DFT results

We ran PBE on FeIrNi2 [Pmm2] (at 3 GPa) and found that its maximum first-shell bond length around iridium is 2.656 Å and its volume change is -1.310 %.

We ran PBEsol on Al$_{2}$Cu$_{2}$Ti$_{3}$ [I4mm] (-1.5% biaxial strain in the (001) plane) and found that its calculated bandgap energy is 0.00 eV.

When Al$_{2}$HfO$_{6}$Sr [I-42m] is calculated with r2SCAN, the atomic volume is 10.1 A^3/atom.

When CuHg$_{2}$Ru [P4/mmm] is calculated with BLYP, the calculated bandgap energy is 0.00 eV.

We ran PBEsol on Al$_{5}$Co$_{4}$NbTi$_{2}$ [Pm] and found that its shortest Nb–neighbor distance in the first coordination shell is 2.615 Å and its maximum first-shell bond length around niobium is 2.758 Å.

We ran PET-MAD-S 1.6 (machine-learned potential) on ordered Sn$_{0.5}$Si$_{0.5}$Pb$_{2}$ [P3m1] and found that its atomic volume is 36.4 A^3/atom.

In the lab, CeSb (Fm-3m) shows an ordered moment of 2.06 μB (NaCl structure, for Ce). We ran LDA on rocksalt cerium monoantimonide and found that its mean Fermi velocity ⟨v$_{F}$⟩ is 0.458 10⁵ m/s and its maximum site-projected spin moment is 1.097 Bohr magnetons.

When MoWS4 [P-6m2] (+0.5% biaxial strain in the (0001) plane) is calculated with PBE+D3(BJ), the energy relative to the unstrained structure is 0.788 meV/atom and the average in-plane normal stress (+ tensile, − compressive) is 1.437 GPa.

When purple plague (AuAl2) [Fm-3m] (on the lattice of AuGa2) is calculated with PET-MAD-S 1.6 (machine-learned potential), the modulus of rigidity (Hill average) is 37.08 GPa, the aggregate Young's modulus Y (VRH) is 98.24 GPa, the C$_{11}$ is 125.0 GPa, the C$_{12}$ is 77.55 GPa, the C$_{44}$ is 50.01 GPa and the ν$_{VRH}$ is 0.325.

When Sc2GaAlO6 [P-6m2] is calculated with SevenNet-0 (machine-learned potential), the formation energy per atom is -3.02 eV per atom.

We ran PBEsol on BiBrIn$_{2}$ [Imm2] (+1.5% biaxial strain in the (001) plane) and found that its electronic density of states near the Fermi level (within about 0.2 eV) is 0.332 states/eV per atom, its mean Fermi velocity ⟨v$_{F}$⟩ is 6.464 10⁵ m/s, its energy relative to the unstrained structure is 3.388 meV/atom and its average in-plane normal stress (+ tensile, − compressive) is 1.017 GPa.

When AgBaF$_{7}$Mn$_{2}$ [Imma] is calculated with PBE+U, the net magnetic moment μ is 0.00 μB per atom.

We ran PET-OMat-S (machine-learned potential) on N$_{2}$NbV [P-6m2] (+1% biaxial strain in the (11-20) plane) and found that its energy relative to the unstrained structure is 3.511 meV/atom and its average in-plane normal stress (+ tensile, − compressive) is 5.719 GPa.

We ran PBEsol on zincblende Si$_{0.5}$Sn$_{0.5}$ and found that its atomic volume is 27.0 A^3/atom.

When Ag$_{3}$CuIn$_{4}$ [Pmm2] (+1.5% biaxial strain in the (001) plane, other dimensions held) is calculated with r2SCAN, the electronic density of states near the Fermi level (within about 0.2 eV) is 0.339 states/eV per atom, the energy relative to the unstrained structure is 4.234 meV/atom and the average in-plane normal stress (+ tensile, − compressive) is 2.240 GPa.

We ran PBEsol on GeMoO5 [Pmn21] (-1.5% uniaxial strain along [010]) and found that its electronic density of states near the Fermi level (within about 0.4 eV) is 0.132 states/eV per atom, its energy relative to the unstrained structure is 5.717 meV/atom and its uniaxial stress (tension positive) is -9.750 GPa.